DFT results

Compound  Symmetry  Case  Theory  Remark  Result
Hf2ScN  P6_3/mmc  +2.4% [11-20] uniaxial strain  DFT (LDA)  -  average DOS within approximately ±0.2 eV of the Fermi level 1.033 states/eV per atom
HgGe2Sn2Te5  Imm2  -  DFT-r2SCAN  -  mass per unit volume 6.915 g/cm³; mean nearest-neighbour (NN) spacing 2.989 angstrom; a-axis lattice constant 4.344 angstrom; b-axis lattice constant 6.091 angstrom; c 22.17 angstrom; average distance from the Ge site to its 6 nearest neighbors 3.039 angstrom
YPd2Zn  Fm-3m  -  DFT-PBEsol  -  average DOS within approximately ±0.2 eV of the Fermi level 0.551 states/eV per atom; average vF 6.732 10⁵ m/s; directionally averaged bare plasma frequency 6.592 eV; product of resistivity and electron mean free path, averaged over directions 8.567 10⁻¹⁶ Ω m²
KNa2SbS2Se2  Fmm2  -  DFT-r2SCAN  doubtful: the cell and its end members may not have kept one structure  E_mix (ref. Na3SbS2Se2 and K3SbS2Se2, both Fmm2) -22.00 meV atom⁻¹
Cd2HgZnSe4  P-4m2  -  DFT-PBEsol  -  isotropic shear modulus μ (Hill approximation) 17.32 GPa; Hill Young's modulus EH 46.99 GPa; C11 82.43 GPa; C12 32.60 GPa; C13 48.25 GPa; C33 69.76 GPa
BaNi3O4  Cmmm  -  DFT-PBEsol  -  average DOS within approximately ±0.2 eV of the Fermi level 0.641 states/eV per atom; spin polarisation near the Fermi level -52.90 %; largest on-site spin moment 0.727 Bohr magnetons
Ag4Sn2Se3STe2  P1  -  DFT-HSE06  -  directional harmonic mean hole mass ⟨1/mh*⟩⁻¹ 0.249 m_e; E_mix (ref. Ag2SnSe2Te and Ag2SnS2Te, both Cmc21) 0.117 meV atom⁻¹
In4SeS3  Cm  ε_biax = -1% in the (100) plane  r2SCAN50  -  calculated minimum direct band gap 3.918 eV
Na3In3SeS5  P31m  at 0.5 gigapascals  PET-OMAD-S (machine-learned potential)  without LO-TO splitting  highest-frequency Γ mode without LO–TO splitting 277 cm-1
LiCuGa2Se4  I-42m  at the lattice parameters of LiCuAl2Se4  DFT-PBEsol  without LO-TO splitting  highest-frequency Γ mode without LO–TO splitting 390 cm-1
YTaB4  P6/mmm  at the lattice parameters of YVB4  DFT-r2SCAN  -  ab-plane electron-phonon resistivity at room temperature 5.317 micro-ohm cm; phonon-limited resistivity along the c axis at room temperature 10.72 micro-ohm cm; EPC constant λ 0.186; average distance an electron travels between collisions at room temperature 30.89 nm
TiCuPt  P63/mmc  on the lattice of TiIrPt  optB88-vdW  -  average DOS within approximately ±0.2 eV of the Fermi level 0.788 states/eV per atom
LaAuIn2Si  Imm2  -  DFT-r2SCAN  -  average DOS within approximately ±0.2 eV of the Fermi level 0.264 states/eV per atom
GaAlBAs3  P3m1  at 2.5 gigapascals  DFT-PBEsol  -  lowest optical phonon frequency at Γ (imaginary shown as negative) 55.91 cm-1; directionally averaged lattice thermal conductivity κL at room temperature 27.69 W/mK; phonon thermal conductivity perpendicular to the c-axis at room temperature 30.95 W/mK; lattice thermal conductivity parallel to c (300 K) 21.16 W/mK; mean phonon thermal conductivity κph at room temperature, excluding phonon-isotope scattering 28.15 W/mK
CsLuSeTe  R3m  -  DFT-PBEsol  -  incompressibility 35 GPa
Na2SnTeO6  R3  +1% [0001] uniaxial strain  DFT-r2SCAN  -  mean ε_trans -0.088 %